{"formula": "CuNiZr₄", "sg": "I422, tetragonal", "xc": "hybrid DFT (HSE06)", "remark": "doubtful: it includes the strain energy of another functional's geometry", "formation energy [eV per atom]": -0.15}
{"formula": "LiRh₇", "sg": "Fm3̄m, cubic", "xc": "RPA@r²SCAN", "formation energy [eV per atom]": -0.03}
{"formula": "Cu₆PtNb₂Ti", "sg": "P4mm, tetragonal", "xc": "SCAN", "remark": "doubtful: it includes the strain energy of another functional's geometry", "formation energy [eV per atom]": -0.13}
{"formula": "AlCuAgSc", "sg": "F4̄3m, cubic", "xc": "DFT-PBEsol", "formation energy [eV per atom]": -0.36}
{"formula": "TlPd₂La₂", "sg": "P4/mbm, tetragonal", "xc": "OFR2", "remark": "doubtful: it includes the strain energy of another functional's geometry", "formation energy [eV per atom]": -0.80}
{"formula": "CuNi3S4", "sg": "P-43m", "xc": "DFT (r2SCAN)", "formation energy [eV per atom]": -0.30}
{"formula": "antiperovskite SnSr₃O", "sg": "Pm3̄m, cubic", "xc": "MACE-MPA-0+D3(BJ) (machine-learned potential)", "formation energy [eV per atom]": -1.67}
{"formula": "Mo2Ni7", "sg": "C2/m", "xc": "DFT-PBEsol", "remark": "doubtful: it relaxed to a cell whose proportions differ from the given one's by over 8%", "formation energy [eV per atom]": -0.04}
{"formula": "Fe₂MnCrZr₂", "sg": "Cmcm, orthorhombic", "xc": "PET-OMat-S (machine-learned potential)", "formation energy [eV per atom]": -0.18}
{"formula": "Zn₆AgSc", "sg": "Amm2, orthorhombic", "xc": "SG4", "remark": "doubtful: it includes the strain energy of another functional's geometry", "formation energy [eV per atom]": -0.13}
{"formula": "CsYS2", "sg": "P63/mmc", "xc": "hybrid DFT (HSE06)", "formation energy [eV per atom]": -2.06}
{"formula": "Hg₃PbTe₄", "sg": "R3m, rhombohedral", "xc": "SCAN+rVV10", "remark": "doubtful: it includes the strain energy of another functional's geometry", "formation energy [eV per atom]": -0.11}
{"formula": "MoWFe₂S₈", "sg": "Imm2, orthorhombic", "xc": "DFT (LDA)", "formation energy [eV per atom]": -0.94}
{"formula": "C₂₀H₂₈Cl₂O₄", "sg": "P2₁/c, monoclinic", "xc": "HSE06+D3(BJ)", "formation energy [eV per atom]": -0.26}
{"formula": "Sn₂Si₅C", "sg": "P3m1, trigonal", "xc": "hybrid DFT (HSE06)", "remark": "doubtful: it includes the strain energy of another functional's geometry", "formation energy [eV per atom]": 0.53}
{"formula": "Zr₃MgN₄", "sg": "Pm3̄m, cubic", "xc": "RPA@r²SCAN", "formation energy [eV per atom]": -1.71}